First-principles data

compound, symmetry, system, theory, remark, result
AsCaCu, "P31m, #157", "Ni_Cu defect, sublattice concentration 1/9", DFT (PBEsol), doubtful, net spin moment of the cell 0.206 μB; largest spin moment on one atom 0.101 μB
GeTaTi2, "P4/mmm, #123", "(110) facet, 9.4 Å slab", r2SCAN+SOC, -, work function 4.52 eV
In2NSb, "Pmc21, #26", -, DFT (PBEsol), -, elastic Debye temperature 206.1 K
As4La3U, "Pm-3m, #221", -, DFT (PBEsol), -, density 7.319 g/cm³; mean distance to the nearest neighbour 3.003 Å; lattice constant a 6.005 Å; mean distance from U to its 6 nearest neighbours 3.003 Å; mean distance from La to its 6 nearest neighbours 3.003 Å
Bi3S6Si, "Cmc21, #36", "Ga_Si defect, sublattice concentration 1/4", r2SCAN meta-GGA, -, density of states within about 0.4 eV of the Fermi level 0.311 states/eV per atom
SnAl2O4, Ama2, "neutral Al vacancy, 42-atom cell", rMS-RPBEl, -, net spin moment of the cell 1 μB; largest spin moment on one atom 0.408 μB
BiCoCuIn, "Pmc21, #26", "(010) facet, 16.4 Å slab", BEEF-vdW, -, density of states within about 0.2 eV of the Fermi level 0.777 states/eV per atom
CuInSc, "P-62m, #189", "(10-10) facet, 12.7 Å slab", HISS, -, work function 3.80 eV